Computed values

When a surface Zr atom (bonded to 6 O, and to F of the adsorbate; 0.9 Å below the adsorbate-free surface's top heavy atom; one of 2 alike) beside intact adsorbed octafluorocyclobutane on pristine monoclinic ZrO₂(-111) (areal coverage of 0.75 per square nanometer) is calculated with PBEsol ΔSCF on r2SCAN+rVV10 geometries (remark: its lab check passed, but had no case like this; its calibration, in a metal, may not carry over; less sure for a transition metal in a compound), the binding energy E_b of the zirconium 3d5/2 level with respect to the vacuum level of the surface without adsorbates (calibrated to one measured line) is 186.39 eV.